With r²SCAN+rVV10, we obtain for single layer SnGeS2 of SnS type (upper: Ge and S, lower: Sn and S) (relaxed from a polar start) (remark: not checked against measurements) a min. Sn-S bond length (Sn CN 5) of 2.58 angstrom, a longest Sn-S distance for 5-coordinate Sn of 3.35 angstrom, a min. Ge-S bond length (Ge CN 5) of 2.39 angstrom and a longest Ge-S distance for 5-coordinate Ge of 3.49 angstrom.
With r²SCAN+rVV10, we obtain for a gain peak (mostly the Ge-H stretch of GeH bonded to Ge and two Si) in the infrared difference spectrum (after less before, reacting groups only, field normal to the surface, 20 cm-1 line width) of the step O-H* + SiMe3(NMe2) → O-SiMe3* + HNMe2 on Si0.5Ge0.5(100), with OH on each dimer's Si and H on its Ge, on alternate sides of the row (1.2 nm² cell) (remark: not checked against measurements; one random arrangement of the alloy; the product may have lower forms) a gain in integrated IR intensity per cell, taken as that of one line of matching height of 39 km/mol.
Calculations on La on Al's site next to Si on Al's site in alpha-Al2O3 (space group R-3c) (charge 0, spin 1/2, about C1 symmetry, nucleus: O with 1 Si at 1.72 Å and 3 Al at 1.92 to 2.09 Å, 1.72 Å from the atom with the most spin) with r²SCAN on HSE06 geometries (remark: this charge is never the stable one) yield a net spin within the atom's Voronoi cell of 0.039 electrons.
Calculations on an ordered monolayer of the phosphonic acid C12H27O3P (R-PO(OH)2 → RPO3H* + ½ H2, R = dodecyl) on theta-TaN(0001) terminated by Ta (3.84 molecules per nm², 2 per cell) with BEEF-vdW on rev-vdW-DF2 geometries (remark: not checked against measurements) yield a bare-substrate work function of 5.25 eV.
With TASK, we obtain for an O-vacancy–H complex near the SiO2/Si0.75Ge0.25(001) interface (Si0.75Ge0.25 strained to Si) (5.6 Å into the amorphous SiO2 from interface 1) (remark: one site in one model; one charge is only metastable; the same calculation in HSE06 missed its lab check) an Et − Ev (0/-1), Si0.75Ge0.25 of 1.55 eV.
With r²SCAN+rVV10, we obtain for interstitial Pt in In3AlAs4 (space group P-43m) (an ordered alloy) (remark: the spin is unsure; a lower state may be missing) a no. of unpaired e⁻ (charge +1) of 1, a no. of unpaired e⁻ (charge 0) of 0.0 and a m_loc(Pt), q = +1, PAW-sphere projection of 0.21 Bohr magnetons.
With TASK, we obtain for V_Si near the Si2N2O/Si(001) interface (3.5 Å into the Si from interface 2, at a site bonded to 4 Si) (remark: one site in one model; a nearby site is lower; a lower state of another sort isn't counted; includes a wider rearrangement of the stack; its rebonding leaves an atom further out short of a bond; not converged with the cell's size; the same calculation in HSE06 missed its lab check) a thermodynamic transition level ε(+1/0) relative to the Si valence band maximum of 0.25 eV.
With transition-state theory on RPBE with PBEsol's prefactor, we obtain for a single Al adatom at a B-type step on Al(111) with Mn in every other edge site (remark: the same calculation in r2SCAN+rVV10 missed its lab check on barriers; the added element's arrangement is assumed; only a scale, as the barrier is under 3 kT) a per-path rate constant for adatom hopping on the terrace at 25 °C of 2.1e+12 s⁻¹, a per-path rate constant for adatom hopping on the terrace at 100 °C of 2.1e+12 s⁻¹, a per-path rate constant for adatom hopping on the terrace at 250 °C of 2.1e+12 s⁻¹ and a per-path rate constant for adatom hopping on the terrace at 400 °C of 2.1e+12 s⁻¹.
Calculations on atomic Si adsorbed on the Pd-terminated (11-20) facet of Pd2Si (structure type Fe2P) (ideal cut, lowest-energy termination) with r2SCAN meta-GGA (remark: not checked against measurements; the vibrations may not be converged with the k-points; a lower path may exist; no saddle was resolved above the path's highest minimum; the saddle point is unconfirmed; this ideal face wouldn't be stable in equilibrium; the crystal distorts easily, so it may depend on the cell; may be far off, as the crystal is nearly unstable) yield a Vineyard prefactor for hopping across [001] of 3.0 THz.
Calculations on Si2H6* → SiH3SiH2* + H* on Cl-precovered, Si-terminated NiSi2(111) (9.5 Cl/nm²) (1.15 nm² cell) with rev-vdW-DF2 (remark: not checked against measurements; the surface itself rearranges; the layer rearranges into a higher form than its reference, and a lower one may exist) yield an energy change of the surface reaction, each species adsorbed on its own of 0.59 eV.
Calculations on the reaction HI* → H* + I* on Mo(110) precovered with 12.5 CO per nm² (1.12 nm² cell) with rev-vdW-DF2 (remark: the saddle is mainly another motion than the bond's breaking) yield a length of the breaking I-H bond in the transition state of 1.66 angstrom, a modulus of the imaginary harmonic frequency of the transition structure on a rigid slab of 501 cm⁻¹, a q_Bader(ads) at the TS of 0.21 e and a ΔE_ZPE‡ for the forward reaction of 0.00 eV.
Calculations on the reaction HfCpCl3* + SiCl3* → HfCpCl2* + SiCl4* on Si-terminated HfSi(210) (axes b < c < a) with optB88-vdW//rev-vdW-DF2 (remark: the same calculation in rev-vdW-DF2 missed its lab check; the top lies below the separated reactants or products) yield an activation energy relative to the separately adsorbed reactants of 1.38 eV.